Simulation summary

[PET-MAD-S 1.6 (machine-learned potential)] orthorhombic TiPd martensite (remark: without LO-TO splitting): ω_max(Γ) = 245 1/cm